compound & symmetry & case & method & remark & result \\
\hline
monoclinic LaOsTe4Tm4 & Cm & - & r²SCAN+rVV10 & - & volume 28.9 Å³/atom \\
trigonal Se5W & P-3 & - & r²SCAN+rVV10 & - & total magnetic moment per atom 0.00 μB per atom \\
monoclinic F4Rh2Se5Sr4 & Pc & NM calculation & r2SCAN & - & ρ 5.36 g cm⁻³; cohesive energy (E_coh) 4.65 eV per atom \\
tetragonal Ag2CaO4V & P4_2/mcm & - & r²SCAN+U & - & ρ 4.79 g cm⁻³; energy above the convex hull of competing phases 313 meV per atom; electronic DOS g(EF) 0.17 per eV per atom \\
GaZr2MoN5 & P1 & - & r2SCAN & - & volume 12.6 Å³/atom \\
tetragonal HMnTi & P4/mmm & u: 4.2, j: 0.57, double counting: fixed, bands: r2scan, kelvin: 600 & r²SCAN+DMFT at 600 K with U = 4.2 eV, J = 0.57 eV and a fixed double counting, paramagnetic & - & energy gap from paramagnetic DMFT 0.0 eV; largest screened local moment along one axis from paramagnetic DMFT 0.77 μ_B; max. local √⟨m_z²⟩ (DMFT) 2.01 μ_B \\
trigonal InNi4Rh & P3m1 & double counting: fixed, bands: r2scan, kelvin: 600 & r²SCAN+DMFT at 600 K with a fixed double counting & - & magnetic-ion contribution to the states at the poorer edge of the DMFT gap (0 if there is no gap or a wide band sets it) 0.00 % \\
orthorhombic GaInS & Cmcm & - & r²SCAN+rVV10 & - & volume 23.1 Å³/atom \\
HfNbFe3Al & R3m & - & r2SCAN & - & largest atomic magnetic moment 2.31 μ_B; μ0M 0.00 T; magnitude of the spin polarisation of the Fermi-level density of states 0.00 %; magnetic energy difference ΔE = E_other − EFM (lowest-energy other order) -11 meV per magnetic atom \\
rhombohedral Ge2Sb5Sn2 & R-3m & - & r²SCAN+rVV10 & - & volume 27.9 Å³/atom \\
ScHS & P-6m2 & - & r²SCAN+rVV10 & - & ρ 3.50 g cm⁻³; energy above the convex hull of competing phases -77 meV per atom; cohesive energy (E_coh) 4.82 eV per atom \\
BaIrTe3 & Pnma & - & r2SCAN & - & ρ 7.71 g cm⁻³ \\
trigonal bismuth uranate (Bi2UO6) & P-3m1 & - & r²SCAN+U & - & total magnetic moment per atom 0.00 μB per atom \\
Co4GeSi & Pmn21 & - & r2SCAN & - & shear modulus 100 GPa; Young's modulus 261 GPa \\
orthorhombic Co2Ru5 & Cmcm & - & r2SCAN & - & ΔEf 0.03 eV per atom \\
triclinic Gd2IrO5 & P-1 & - & r2SCAN & - & volume 13.9 Å³/atom \\
tetragonal CoNi2PZr & I4/mmm & - & r²SCAN+rVV10 & - & largest atomic magnetic moment 1.83 μ_B; μ0M 0.00 T; magnitude of the spin polarisation of the Fermi-level density of states 0.00 %; magnetic energy difference ΔE = E_other − EFM (lowest-energy other order) -17 meV per magnetic atom \\
Li2MnN2 & P42/nmc & - & r2SCAN & - & volume 9.5 Å³/atom \\
Tm3ScS6 & Ia-3 & start: r²SCAN & G0W0@r²SCAN & 4f levels left out & min. Eg^dir (G0W0, r2SCAN start) 3.69 eV; Eg,dir − Eg (G0W0 on r2SCAN) 0.00 eV \\
tetragonal CFe3Ta & P4/mmm & - & r2SCAN & - & largest atomic magnetic moment 2.85 μ_B; μ0M 1.47 T; magnitude of the spin polarisation of the Fermi-level density of states 24 %; magnetic energy difference ΔE = E_other − EFM (lowest-energy other order) 45.6 meV per magnetic atom \\
monoclinic IrO4Sn & P2/m & - & r²SCAN+rVV10 & - & volume 11.2 Å³/atom \\
tetragonal Ag3Al3Cd2O8 & P-4 & - & r2SCAN & - & ΔEf -1.85 eV per atom \\
Mn2AlGe & I4/mmm & - & r2SCAN & - & ΔEf -0.21 eV per atom \\
tetragonal BGaN2 & I-42d & - & r2SCAN & - & ρ 5.46 g cm⁻³; energy above the convex hull of competing phases 234 meV per atom; cohesive energy (E_coh) 5.43 eV per atom \\